Simulation summary

Compound	Space group	System	Functional	Remark	Result
alpha-gallium nitride	-	Ga-site Ca neighboring an interstitial F atom (Ca_Ga–F_i), charge -2, Cs symmetry, local vibrational mode: the 8th highest of 8 found about its light atoms, in a phonon gap	r2SCAN	further local modes may be missing	kinetic energy distribution (KED) fraction for the F atom in the defect 0.40; fraction of the mode's kinetic energy on a Ga atom 2.00 Å from the defect's F atom (larger fraction of 2 such atoms) 0.09; fraction of the mode's kinetic energy on a Ga atom 2.00 Å from the defect's F atom (smaller fraction of 2 such atoms) 0.09; kinetic energy fraction of the mode localized on a Ca neighbor at 2.07 Å from the defect F 0.08; fractional contribution to the kinetic energy of the mode from one nitrogen atom located 2.40 Å from the defect fluorine 0.05; vibration angle of the defect's F atom with respect to the c-axis 41 °
4H-SiC	P63mc	Cl on C's site next to Mg on Si's site, 4H polytype, charge +1, Cs symmetry, local vibrational mode: the only one, mostly of atoms other than the defect's Mg	r2SCAN	the structure may be metastable in r2SCAN; may lie within the host's longitudinal optical band	fraction of the mode's kinetic energy on a C atom 2.01 Å from the defect's Mg atom (larger fraction of 2 such atoms) 0.23; fraction of the mode's kinetic energy on a C atom 2.01 Å from the defect's Mg atom (smaller fraction of 2 such atoms) 0.23